First-principles data

At the r2SCAN level, Au substituting for Ti (15-fold site) in Ti5Ge3 (P63/mcm) (1 in 20) shows a substitution energy of 1.51 eV. According to r2SCAN+D3(BJ)-ATM, a substitutional tellurium impurity at the bromine site (Te_Br) in LiBr (F4̄3m, No. 216) (1/27 substitution) (remark: doubtful: the run may have ended in a false, metastable or unconverged electronic or spin state) has a substitution energy of 3.73 eV. According to SevenNet-l3i5 (machine-learned potential), a substitutional indium impurity at the tin site (In_Sn) in SnGe₂ (I4₁/amd, No. 141) (1/10 substitution) has a substitution energy of 0.23 eV. At the BLYP level, a substitutional magnesium impurity at the aluminum site (Mg_Al) (next to 4 Sb) in GaAl₂PSb₂ (P3m1, No. 156) (1/18 substitution) (remark: doubtful: it includes the strain energy of another functional's geometry) shows a substitution energy of 0.64 eV. At the PBEsol level, Cu substituting for Au in HfAuN (R-3m) (1 in 8) shows a substitution energy of 0.99 eV. According to LDA, Cr substituting for Si (site 3 of 4) in SnSi2N4 (Pm) (1 in 8) (remark: doubtful: it includes the strain energy of another functional's geometry) has a substitution energy of 3.10 eV. At the r2SCAN+rVV10 level, a substitutional gold impurity at the nickel site (Au_Ni) in HfNiSi₂ (P4/nmm, No. 129) (1/8 substitution) (remark: doubtful: it includes the strain energy of another functional's geometry) shows a substitution energy of 1.64 eV. At the r2SCAN level, a substitutional lanthanum impurity at the niobium site (La_Nb) (next to 5 Au and 9 Nb) in Nb₃Au₂ (I4/mmm, No. 139) (1/15 substitution) shows a substitution energy of 1.25 eV. At the LDA level, Pb substituting for Al in MnIr3Al2 (P4/mmm) (1 in 8) (remark: doubtful: it includes the strain energy of another functional's geometry) shows a substitution energy of 4.94 eV. According to r2SCAN, Cl substituting for O (2-fold site) in PdHgRh2O6 (Cmmm) (1 in 18) has a substitution energy of 1.42 eV. According to LDA, a substitutional nitrogen impurity at the oxygen site (N_O) (next to 1 Ge, 1 Hf and 1 Sn) in HfSnGe₂O₈ (C2/m, No. 12) (1/24 substitution) (remark: doubtful: it includes the strain energy of another functional's geometry) has a substitution energy of 5.08 eV. At the PBEsol level, a substitutional antimony impurity at the calcium site (Sb_Ca) in Sr₂CaO₃ (Fddd, No. 70) (1/4 substitution) (remark: doubtful: two programs disagree under PBEsol) shows a substitution energy of 5.87 eV. According to mBEEF, a substitutional tungsten impurity at the tantalum site (W_Ta) (site 4 of 5) in Ta₅NbC₃ (P3m1, No. 156) (1/20 substitution) (remark: doubtful: it includes the strain energy of another functional's geometry) has a substitution energy of 0.87 eV. At the PBEsol level, a substitutional hydrogen impurity at the oxygen site (H_O) (site 4 of 4) in BaPbZr₂O₆ (Cm, No. 8) (1/18 substitution) shows a substitution energy of 4.96 eV. At the r2SCAN+SOC level, Al substituting for Cu in beta-CuCNS (R3m) (1 in 8) shows a substitution energy of 1.89 eV. At the HSE06 level, Cd substituting for Ta in L12 TaIr3 (Pm-3m) (1 in 8) (remark: doubtful) shows a substitution energy of 3.95 eV.